At the r2SCAN with the gap of HSE06, with independent particles level, vysotskite (PdS) in P42/m shows a thin-film extinction coefficient (k) at λ = 365 nm of 2.27 and a 365 nm refractive index (RI) of the film of 3.27.
At the DFT (r2SCAN) level, Y3AlSe6 in Cmc21, no. 36 shows a high-frequency dielectric constant ε∞ (r2SCAN) of 6.57.
At the AMSET without the carriers' screening of phonons (r2SCAN's bands fitted to HSE06's, with spin-orbit coupling) level, BaP2 in P21/c, no. 14 shows a relative contribution of polar optical phonons to electron scattering in the pure crystal at 600 K of 98 %, an n-type power factor anisotropy at 600 K (AMSET, best-axis peak over worst-axis value at the same doping) of 2.4, a peak n-type thermoelectric power factor S²σ at 600 K along the most favorable axis, from AMSET of 6.7 μW/(cm K²), an electron conductivity σn at 600 K (10¹⁹ electrons/cm³, AMSET) of 25 S/cm and an electron mobility at n = 10¹⁹ cm⁻³ and 600 K (AMSET) of 16 cm²/(V s).
According to DFT (r2SCAN), Na2ZnSnO4 in Pc has a rigidity modulus of 23 GPa and a Young's modulus E of 63 GPa.